* rhombohedral W2Cr2O9 (No. 167): DFT (r2SCAN) mean atomic volume 11 Å³ per atom
* monoclinic Al2MnMoGe2 (No. 5), double counting: fixed, bands: pbesol, kelvin: 600: PBEsol+DMFT at 600 K with a fixed double counting minimum of the magnetic-ion character at the VBM and at the CBM (DMFT, 0 if gapless or if the gap is set by a wide band) 0.00 %